DFT results

Calculations on Mg2 S1 Se2 Zn1 in Cmc2_1 with r2SCAN yield a refractive index for light polarized along the a axis of 2.149, an index of refraction for b-polarized light of 2.139 and a refractive index for light polarized along the c axis of 2.166.